{"compound": "Ni3AgCu2Ge2", "space_group": "Pmm2", "method": "PET-OMat-S (machine-learned potential)", "Hill shear modulus [GPa]": 28.49, "aggregate Young's modulus Y (VRH) [GPa]": 79.73}
{"compound": "CaSnF6", "space_group": "R-3", "method": "CHGNet 0.3.0 (machine-learned potential)", "cell volume per atom [Å^3/atom]": 18.7}